Calculated properties

r2SCAN+D3(BJ) predicts that an atomically thin sheet of HfZrS4 in C2/m (1 monolayer) has a cleaving energy of 0.3 J m-2.